r²SCAN predicts that a neutral S vacancy in Ag2BeSiS4 [Pc] (S-rich) has an E_form of 2.34 eV.
r2SCAN+U gives a neutral V vacancy in V7(PO4)6 [P-1] (V-rich) an E_form of 2.49 eV.
r2SCAN+U predicts that a neutral O-site vacancy in hexagonal PbNi6Mn2Te3O18 [P63/m, hexagonal] (in the oxygen-rich limit) has an E_form of 3.26 eV.
r²SCAN predicts that a neutral N vacancy in Ca6GaN5 [P63/mcm] (N-rich) has an E_form of 1.67 eV.
r²SCAN gives a neutral Sr-site vacancy in monoclinic Sr2Ag2Sn [C2/c, monoclinic] (in the strontium-rich limit) an E_form of 1.88 eV.
r²SCAN gives a neutral O-site vacancy in tetragonal HfTi2O6 [P42/mnm, tetragonal] (in the oxygen-rich limit) an E_form of 5.44 eV.
r2SCAN+U predicts that a neutral Ni-site vacancy in trigonal NiAsO3 [P-31m, trigonal] (in the nickel-rich limit) has an E_form of 5.29 eV.
r²SCAN gives a neutral O vacancy in ZnCr2O4 [Fd-3m] (O-rich) an E_form of 5.26 eV.
r²SCAN gives a neutral N-site vacancy in tetragonal ScTi4N5 [I4/m, tetragonal] (in the nitrogen-rich limit) an E_form of 3.30 eV.
HSE06+D3 predicts that a neutral Se-site vacancy in monoclinic HfSe3 [P21/m, monoclinic] (in the selenium-rich limit) has an E_form of 0.74 eV.
r2SCAN+rVV10 gives a neutral Ca-site vacancy in cubic Ca6HfO8 [Fm-3m, cubic] (in the calcium-rich limit) an E_form of 9.71 eV.
r²SCAN predicts that a neutral La-site vacancy in monoclinic La3Ag8Al3 [C2/m, monoclinic] (in the lanthanum-rich limit) has an E_form of 2.93 eV.
r²SCAN gives a neutral O-site vacancy in monoclinic Pb2Mg(BO3)2 [C2/c, monoclinic] (in the oxygen-rich limit) an E_form of 5.54 eV.
r²SCAN predicts that a neutral In-site vacancy in orthorhombic PbIn2S4 [Pnma, orthorhombic] (in the indium-rich limit) has an E_form of 3.99 eV.
r2SCAN+rVV10 predicts that a neutral Te-site vacancy in rhombohedral BiSbTe3 [R3m, rhombohedral] (in the tellurium-rich limit) has an E_form of 1.67 eV.
r2SCAN+rVV10 gives a neutral Zn-site vacancy in monoclinic MgZn2Se3 [Cc, monoclinic] (in the zinc-rich limit) an E_form of 4.06 eV.